[r2SCAN on HSE06 geometries] elemental silicon, As at an interstitial site (As_{i}), charge 0, spin 1/2, about Cs symmetry, nucleus: Si with 4 Si at 2.36 Å, 5.29 Å from the atom with the most spin, mean of 2 alike (remark: the isotropic part lacks core polarization): isotropic ²⁹Si hyperfine coupling a = -16.2 MHz, axial ²⁹Si hyperfine coupling b (A∥ = a + 2b) = -1.02 MHz
[r2SCAN on HSE06 geometries] beta-trisilicon tetranitride, vacancy–H complex (V_{N}–H_{i}), charge +1, spin 1/2, on the N site with 3 Si at a mean 1.73 Å, about Cs symmetry, nucleus: Si with 3 N at 1.71 to 1.73 Å, with the most spin (remark: this charge is never the stable one; the isotropic part lacks core polarization): isotropic ²⁹Si hyperfine coupling a = -359 MHz, axial ²⁹Si hyperfine coupling b (A∥ = a + 2b) = -26.5 MHz
[hybrid DFT (HSE06)] 4H-carborundum, B–vacancy complex (BC–VC), 4H polytype, charge 0, spin 1/2, on the quasi-cubic site of C and the quasi-cubic site of C, about C1 symmetry, nucleus: Si with 3 C at 1.87 to 1.92 Å, 3.21 Å from the atom with the most spin (remark: the isotropic part lacks core polarization): isotropic ²⁹Si hyperfine coupling a = -177 MHz, axial ²⁹Si hyperfine coupling b (A∥ = a + 2b) = -20.1 MHz